Formula	Space group	Functional	Principal component of the electric field gradient at the hafnium site [×10²¹ V/m²]	Hf quadrupolar asymmetry parameter ηQ	Absolute value of the nuclear quadrupole coupling constant of hafnium [MHz]	max. NQR freq. (Hf) [MHz]
Hf2Ti4In3N3	C2/c	DFT-r2SCAN	8.03	0.07	654	140